First-principles data

[r2SCAN+rVV10] Mg_Se defect in a free-standing 2H-WSe2 monolayer (remark: a lower bound, as the guest's own compounds aren't counted; not checked against measurements): formation energy when neutral (W-rich, with Mg from hcp Mg) = 2.41 eV, formation energy when neutral (Se-rich, with Mg from hcp Mg) = 3.22 eV
[RPBE//r2SCAN+rVV10] α-cristobalite SiO2(101) surface with 4.9 Si-CH3 groups per nm², etch step (*O)3Si(CH3) + HF(g) → (*O)2SiF(CH3) + *OH (HF breaking the Si-O back bond), 1.63 nm² surface cell (remark: not checked against measurements): adsorption energy before reaction (negative if bound) = -0.09 eV, reaction energy (from the separated reactants to the product) = 1.19 eV, reaction energy (from the separated reactants to the product, at the best site found) = 0.00 eV
[HSE06 on r2SCAN geometries] AlAs (F-43m) with O on 3.12% of the As sites (6.8×10²⁰ cm⁻³), periodic array of neutral dopants, at the undoped r2SCAN lattice, site symmetry 3m, no spin-orbit coupling (remark: not checked against measurements): share of the conduction band edge on O = 0.4 %, spin splitting of the conduction band edge (minority minus majority) = 0.029 eV
[harmonic transition-state theory on optB88-vdW//rev-vdW-DF2] elementary step SiH2I2* → SiHI2* + H* on NiSi2(111) (Si termination) with CH2CHCH2 pre-adsorbed at 5.2 per nm², surface cell area 1.15 nm² (remark: the same calculation in rev-vdW-DF2 missed its lab check on clean surfaces' barriers; the surface itself rearranges; the layer has a lower arrangement that the search missed; the search may have missed a lower arrangement of the layer; the barrier may be too low, as DFT didn't follow the whole path): log10 of the forward rate constant in s⁻¹ (200 °C) = -0.2, log10 of the forward rate constant in s⁻¹ (300 °C) = 2.1, log10 of the forward rate constant in s⁻¹ (400 °C) = 3.7
[harmonic transition-state theory on r2SCAN+rVV10//rev-vdW-DF2] reaction CH3CH(CH3)OH* → CH3C(CH3)OH* + H* on Ru(0001) precovered with 1.3 COD per nm², 1.59 nm² cell, cod: 1,5-cyclooctadiene (remark: the same calculation in rev-vdW-DF2 missed its lab check on clean surfaces' barriers; any barrier to entering the layer is left out; may be too fast, as any rise to the separated fragments isn't counted): log10 of the reaction probability per collision from the gas (300 °C, if the layer doesn't block it) = -2.4
[RPBE//rev-vdW-DF2] the reaction Si2H6* → SiH3SiH2* + H* on Si-terminated PtSi(011) (axes b < a < c) precovered with 5.1 F per nm², 1.58 nm² cell (remark: it may split as it lands; the reactant is unbound in this method, so this means little): activation barrier from the adsorbed reactant = 0.49 eV
[B2GP-PLYP-D3(BJ)//ωB97X-D3(BJ)] gaseous WO2(NEt2)2, name: bis(diethylamido)dioxotungsten (remark: not checked against measurements): adiabatic ionization energy = 7.84 eV, adiabatic electron affinity = 0.29 eV, anion vertical detachment energy = 1.23 eV
[harmonic transition-state theory on optB88-vdW//rev-vdW-DF2] the reaction SiHCl3* → SiHCl2* + Cl* on Co/Si-terminated CoSi(100) precovered with 1.9 (EtCp) per nm², 1.56 nm² cell (remark: the same calculation in rev-vdW-DF2 missed its lab check on clean surfaces' barriers; any barrier to entering the layer is left out; DFT didn't follow the whole path): log10 of the reaction probability per collision from the gas (300 °C, if the layer doesn't block it) = -0.3
[optB88-vdW//rev-vdW-DF2] Co(CH2CHCH2)(CO)3_ad → Co(CO)3_ad + CH2CHCH2_ad on H-precovered CoSi2(111) (Si-term., 8.1 H_ad/nm²), surface cell area 1.49 nm² (remark: the same calculation in rev-vdW-DF2 missed its lab check on clean surfaces' barriers; the layer has a lower arrangement that the search missed; a lower path may have been missed; any barrier to entering the layer is left out): energy of the transition state relative to the gas-phase reactant = -1.04 eV
[r2SCAN on HSE06 geometries] ordered Hf0.5Zr0.5O2 (Pc), Y_Zr–Al_Hf pair, polar orthorhombic phase, Hf and Zr in alternate (001) planes, charge -1, spin 1/2, about C1 symmetry, nucleus: O with 2 Hf at 2.02 to 2.22 Å and 1 Zr at 2.18 Å, 2.59 Å from the atom with the most spin (remark: this charge is never the stable one; in a test radical the isotropic part was over 25% off the all-electron value): isotropic ¹⁷O hyperfine coupling a = -19.1 MHz, axial ¹⁷O hyperfine coupling b (A∥ = a + 2b) = -15.2 MHz
[HSE06-D3(BJ)//r2SCAN+rVV10] hydroxylated α-Al2O3(0001) with 15.3 bridging OH/nm², reaction O-H* + Cu(hfac)2 → O-Cu(hfac)* + Hhfac (first ligand exchange), 1.37 nm² surface cell (remark: r2SCAN+rVV10 missed its lab check on barriers): overall barrier (largest rise from any state to a later one, desorption included) = 2.12 eV
[scalar-relativistic CCSD(T)] neutral Ni atom interacting with a second neutral Ni atom in vacuum, lowest state identified, atoms colliding head-on, vs. initial relative kinetic energy (remark: not checked against measurements): distance of closest approach (at 10 eV) = 1.374 Å, distance of closest approach (at 30 eV) = 1.178 Å, distance of closest approach (at 100 eV) = 0.946 Å, distance of closest approach (at 300 eV) = 0.732 Å, distance of closest approach (at 1000 eV) = 0.526 Å, distance of closest approach (at 3000 eV) = 0.377 Å
[DFT (r2SCAN)] an extra Li atom in amorphous TiSi2O6, charge +1, Fermi level at mid-gap, mean over cells' lowest sites (remark: not checked against measurements; a learned potential made the glass): solution energy (against bulk Li) = -3.23 eV, solution energy (against a free Li atom) = -4.81 eV
[DFT (r2SCAN)] rutile O2Ti, V_O–Ga_Ti pair, charge state +1 (remark: such values missed their lab check): initial-state O 1s binding-energy shift from the perfect crystal (one atom 3.8 Å from the defect's centre) = 0.06 eV, initial-state O 1s binding-energy shift from the perfect crystal (one atom 4.3 Å from the defect's centre) = 0.46 eV, initial-state O 1s binding-energy shift from the perfect crystal (one atom 4.9 Å from the defect's centre) = 0.41 eV, initial-state O 1s binding-energy shift from the perfect crystal (one atom 5.1 Å from the defect's centre) = -0.10 eV, initial-state O 1s binding-energy shift from the perfect crystal (one atom 6.2 Å from the defect's centre) = 0.12 eV
[r2SCAN+rVV10] single Ti adatom on clean InAs(110) (remark: functionals disagree on its spin): distance to the nearest As atom (at the easiest hop's saddle) = 2.43 Å, height above the clean surface's outermost atom (at the easiest hop's saddle) = 1.85 Å, Bader charge (at the easiest hop's saddle) = 0.81 e, magnitude of its Hirshfeld spin moment (at the easiest hop's saddle) = 2.21 μB
[rev-vdW-DF2] atomic O adsorbed on Al/Rh-terminated RhAl(110) precovered with 5.9 Al(CH3) per nm², 1.01 nm² cell (remark: an adsorbed state may be short-lived): net Bader charge on the adsorbate = -1.28 e, work function change on adsorption = 0.01 eV, highest harmonic wavenumber of the adsorbate = 571 cm-1
[rev-vdW-DF2] H-passivated Ge(111) surface with one H per top-layer Ge, ordered monolayer of the alkene C20H40 (Ge-H* + R-CH=CH2 → Ge-CH2CH2R*, R = octadecyl), 4.81 molecules per square nanometre, with 2 in the computational cell (remark: this kind of calculation missed its lab check; such changes were mostly too negative): change in work function on coating (the step in the vacuum level, with no band bending) = -0.90 eV
[PBEsol (partly with r2SCAN force constants) + T-matrix and Boltzmann transport] c-BN, Fe_i, net charge -1, 1 unpaired e⁻, 1E20 defects/cc, free-carrier scattering omitted (remark: the same calculation in r2SCAN missed its lab check on dopants that give free carriers; the defect's scattering is probably a little low; leaves out scattering by the defect's spin or reorientation; may not be converged in the phonon mesh; from a small supercell, whose images affect the defect strongly; sensitive to a small gap between the defect's levels): lattice thermal conductivity at 200 K = 302 W/(m K), lattice thermal conductivity at 400 K = 197 W/(m K), lattice thermal conductivity at 600 K = 181 W/(m K)
[LAK on r2SCAN geometries] low-density amorphous structure of InGaZnO4 at 5.53 grams per cubic centimetre, O atom (bonded to 1 In, 1 Ga and 2 Zn; 3.18 Å from the defect) at interstitial H (charge -1; as H on metal; nearest metals Ga at 1.5 Å, Ga at 2.7 Å, Ga at 2.8 Å, Ga at 3.2 Å and Zn at 3.3 Å) (remark: such values missed their lab check; a learned potential made the glass; usually not the lowest form at this charge; includes a lasting rearrangement of the glass): quadrupole coupling C_Q of ¹⁷O = -2.51 MHz
[DFT (r2SCAN)] monoclinic O2Zr, Pd_Zr, N↑ − N↓ equivalent to 1 μB at q = -1 and 0 μB at q = -2, higher-lying local minimum at q = -1 (remark: such energies were too low in their lab check): vertical emission energy if radiative (electron capture at charge -1) = 1.33 eV, vertical photoionization energy (electron release from charge -2) = 3.62 eV
[DFT (r2SCAN)] AsGa, Si_Ga–C_As pair, charge-state-specific ground-state geometry: lowest principal value of the elastic dipole (positive if it expands the crystal) (charge 0) = -15.6 eV, middle principal value of the elastic dipole (positive if it expands the crystal) (charge 0) = -14.1 eV, highest principal value of the elastic dipole (positive if it expands the crystal) (charge 0) = -14.1 eV
[optB88-vdW on rev-vdW-DF2 geometries] bare (110)-oriented RuO2 surface, ordered monolayer of the thiol C12H26S (R-SH → RS* + H*, R = dodecyl, H* on a surface anion), 5.1 molecules per square nanometre, with 2 in the computational cell (remark: not checked against measurements; r2SCAN+rVV10's magnetism here may be an artefact; noisy by about 0.05 eV): work function of the uncoated surface = 5.75 eV
[LAK on r2SCAN geometries] amorphous oxide of Ga and Zn in the atomic ratio 1:2, Ga atom (bonded to 4 O at 1.82 to 1.86 Å) (the lower in coupling of 2 such), pristine, quenched model 3 (remark: such values missed their lab check; a learned potential made the glass): quadrupole coupling C_Q of ⁷¹Ga = -8.1 MHz
[r2SCAN+rVV10 on r2SCAN geometries] Br-modified a-HfO2 (O → 2 Br, 0.8 per nm²), initially bare, recoil ejection of Hf from the surface, outward normal recoil of Hf (5 Hf-O, 1 Hf-Br surface bonds, depth 1.65 Å below the top atom), cell area 1.19 nm², 0 K (remark: not checked against measurements; a learned potential made the glass): frozen-atom removal energy (to take neutral Hf far away with every atom frozen) = 23.89 eV
[r2SCAN+rVV10] amorphous-phase MgAl2O4, reaction Al-O + HF → Al-F + H-O of one molecule with one Al-O bond, single Al–O bond (1.84 Å) selected for a low-lying transition state, with the Al under attack coordinated by 5 O and the leaving O coordinated by 2 Al + 1 Mg, angles to the bond 94° and 141°, product state (remark: a learned potential made the glass; other bonds change too; the attacked bond doesn't fully break): distance from the attacked Al to the leaving O = 2.08 Å, distance from the attacked Al to the molecule's F = 1.78 Å, distance from the molecule's F to the transferred H = 3.58 Å, distance from the leaving O to the transferred H = 0.98 Å
[B3LYP-D4/C-PCM] breaking of the Ge-H bond by aqueous NH2O⁻ in germanium modeled as the cluster Ge(GeH3)3-H, adduct-free direct pathway, 1 M etchant, 3 added explicit waters (remark: this method missed its lab check; ωB97M-V's barriers for Ge and SiGe are far above those from measured etch rates): Gibbs energy rise at 25 °C (between the two points that set ωB97M-V's barrier) = 126.5 kJ/mol
[LAK on r2SCAN geometries] amorphous oxide of In and Ga in the atomic ratio 3:1, O atom (bonded to 3 In at 2.02 to 2.09 Å), pristine, quenched model 7 (remark: such values missed their lab check; a learned potential made the glass): quadrupole coupling C_Q of ¹⁷O = 5.02 MHz
[hybrid DFT (HSE06)] O vacancy with 2 F atoms added near the interface between Al2O3 and GaN(0001), N-face (000-1) GaN/a-Al2O3 interface 2, 1.1 Å into the Al2O3 (remark: one site in one model): net spin moment (charge state 0) = 0.00 μB
[LAK on r2SCAN geometries] amorphous oxide of In and Ga in the atomic ratio 1:5, Ga atom (bonded to 4 O at 1.79 to 1.93 Å), pristine, quenched model 4 (remark: such values missed their lab check; a learned potential made the glass; the sign means little, as η is near 1): quadrupole coupling C_Q of ⁷¹Ga = 20.4 MHz
[r2SCAN on r2SCAN+rVV10 geometries] Si(100)(2×1) with 0.5 ML OH and 0.5 ML H paired on each dimer, with OH confined to one side of the row, C atom (in C12H31MoN4; bonded to 3 H and C; one of 6 alike) of reacted Mo(NtBu)2(NMe2)2 (turned into C12H31MoN4 (with H from the slab, on O)), surface concentration Γ = 0.42 nm⁻² (remark: the surface is metastable, as it has a lower form; other products may be lower): Bader charge of C (ground state) = 0.01 e, Bader charge of C (with the core hole, counting its charge) = -1.08 e, adsorbate's gain of Bader electrons with the core hole (which overstates the charge transfer) = 0.13, range of the initial-state C 1s shifts over the like atoms (highest less lowest) = 0.27 eV
[r2SCAN ΔSCF on r2SCAN+rVV10 geometries] uncovered (110) face of molybdenum, surface Mo atom (bonded to 10 Mo, and to I of the adsorbate; level with the adsorbate-free surface's top heavy atom; one of 8 alike) beside reacted TiI4 (split into I3Ti (on Mo) and I (on Mo)), surface concentration Γ = 0.89 nm⁻² (remark: its lab check passed, but had no case like this; other products may be lower): core-level Mo 3d5/2 binding energy (from the Fermi level, calibrated to one measured line) = 227.69 eV, core-level Mo 3d5/2 binding-energy shift (relative to the substrate's own line) = -0.21 eV, initial-state part of the Mo 3d5/2 shift (relative to the substrate's own line) = -0.09 eV, final-state (screening) part of the Mo 3d5/2 shift (relative to the substrate's own line) = -0.12 eV
[DFT (r2SCAN)] tetragonal Al3Ru2 (I4/mmm), vacancy-mediated migration of La, substitutional on the Al site, paired with V_Al (remark: not checked against measurements): solute-vacancy binding energy (positive if they attract) = 1.71 eV